DFT results

Pb$_{3}$S$_{2}$Br$_{2}$ [C2/m] by hybrid DFT (HSE06) => formation energy -0.77 eV/atom
Cd6SSe2Te3 [Cm] by DFT (PBEsol) => shear modulus (Hill average) 14.29 GPa, Young's modulus (Hill average) 38.89 GPa, Poisson's ratio (Hill average) 0.360
CaGa$_{2}$As$_{2}$ [P6$_{3}$/mmc], Bi incorporated on the As sublattice, 6.25% Bi doping by Hartree-Fock => calculated widest gap near the Fermi level 5.260 eV, calculated gap between filled and empty levels 5.260 eV
Ti$_{4}$Mo [P2$_{1}$/m] by hybrid DFT (HSE06) (remark: doubtful: it includes the strain energy of another functional's geometry) => formation energy 0.05 eV/atom
SrAu$_{2}$SnS$_{4}$ [I222], (010) face, film 15.2 angstroms in thickness by PBEsol+D3 (remark: doubtful: it includes the strain energy of another functional's geometry) => surface energy 0.69 J/m2
Sr$_{2}$CuP$_{2}$O$_{8}$ [C2/m], neutral vacant O site (site 1 of 3), 26-atom supercell by DFT (r2SCAN) (remark: not the ground state) => net spin moment of the cell 2 μB, largest spin moment on one atom 0.642 μB
Ta$_{5}$Si$_{3}$ [Fmmm], Al incorporated on the Si sublattice (10-fold site), 1 out of 12 by DFT (r2SCAN) => lattice constant a 9.253 Å, lattice constant b 9.255 Å, lattice constant c 11.88 Å, mean distance from the doped site to its 10 nearest neighbours 2.793 Å, change in volume per atom 0.636 %
CsNdS$_{2}$ [R$\bar{3}$m], (11$\bar{2}$0) face, film 6.3 angstroms in thickness by DFT (PBEsol) => magnetic moment 0.75 μB/atom
Ca$_{5}$Bi$_{3}$O$_{12}$ [P$\bar{6}$2m], neutral vacant Ca site (9-fold site), 40-atom supercell by WC => density of states within about 0.4 eV of the Fermi level 0.045 states/eV per atom
Nb$_{2}$Sn [I4/mmm] by DFT (PBEsol) => elastic constant C13 112.0 GPa, elastic constant C33 288.2 GPa, elastic constant C44 91.62 GPa, Poisson's ratio (Hill average) 0.280, longitudinal speed of sound in a polycrystal 5.569 km/s, transverse speed of sound in a polycrystal 3.077 km/s
TaNb$_{2}$WTe$_{8}$ [Imm2] by PBEsol+DMFT => largest lasting moment of a d shell in the paramagnet 0.256 μB, largest instantaneous moment of a d shell 1.760 μB, mass enhancement of the quasiparticles 1.104
Ca$_{3}$Ni$_{2}$Sn$_{4}$ [C2/m], (010) face, film 9.1 angstroms in thickness by DFT-LDA => density of states within about 0.2 eV of the Fermi level 0.653 states/eV per atom